First-principles data

Compound	Symmetry	System	Theory	CBM effective mass [m0]	lab value
mercury(II) orthoborate (Hg₃(BO₃)₂)	R3̄c	-	DFT (r2SCAN)	1.24	-
tin(II) selenide (SnSe)	P2₁3	-	DFT (r2SCAN)	0.33	-
baria (BaO)	Cmcm	-	DFT (r2SCAN)	0.59	BaO (phase not stated): electron mass = 0.59 m_e (600 K, Hall mobility)
strontium trisulfide (SrS₃)	P4̄2₁m	-	DFT (r2SCAN)	0.72	-
2H-LiNbSe2	P63/mmc	-	DFT (r2SCAN)	0.57	-
YP₁₂I₃	P1̄	-	r2SCAN+rVV10	0.27	-
Sr₆Si₂NH	P4/m	-	DFT (r2SCAN)	0.54	-
Sc₃Ga₅O₁₂	Pm	-	DFT (r2SCAN)	0.41	-
InAl₂N₃	Cmc2₁	-	DFT (r2SCAN)	0.28	-
CaGe₂As₂S₂	P3̄m1	-	HSE06 with spin-orbit coupling where it matters	0.10	-
cadmium germanium diphosphide chalcopyrite	-	-	DFT (r2SCAN)	0.12	-
Mg₃Ga₄Se₄S₅	P3̄m1	-	r2SCAN+rVV10	0.19	-
BaMgSnS₄	I4̄	-	DFT (r2SCAN)	0.80	-
Ruddlesden–Popper Li₂SrTa₂O₇	I4/mmm	-	DFT (r2SCAN)	0.46	-
GaTeBr	P3m1	-	r2SCAN+rVV10	0.42	-
PbGeO3	R-3	-	DFT (r2SCAN)	0.91	-
AlSn2TaO8	P2	-	DFT (r2SCAN)	0.45	-
příbramite (copper antimony diselenide)	-	-	r2SCAN+D4	0.49	-
Cs₂InCrI₆	Fm3̄m	-	DFT (r2SCAN)	2.47	-
Li₃PbI₅	Cm	-	r2SCAN+rVV10	0.27	-
NaLi2Zn3Sb3	P3m1	-	DFT (r2SCAN)	0.15	-
CuCrSe2	R3m	-	DFT (r2SCAN)	2.46	-
Mg2NiH4	I41/a	carriers: electrons	HSE06 with spin-orbit coupling where it matters	0.61	-
silver monoiodide (AgI)	Cmcm	-	DFT (r2SCAN)	0.23	AgI (phase not stated): electron mass = 0.53 m_e (weighted average over directions)